isolated Li atom on a suspended pristine InSe monolayer, at the saddle point for penetration through the sheet / r2SCAN+rVV10 / perpendicular distance from the mid-plane of the sheet: 0.40 Å / Bader partial charge of lithium: 0.88 e / nearest-neighbor Li–In distance: 2.69 Å / deformation energy of the sheet: 0.44 eV